Simulation summary

LAK run on Ni₄WMoSi₆ (space group Pm) (remark: doubtful: it includes the strain energy of another functional's geometry) finished: mixing energy relative to MoNi₂Si₃ and WNi₂Si₃ in the Pmc21 structure = -0.182 meV atom⁻¹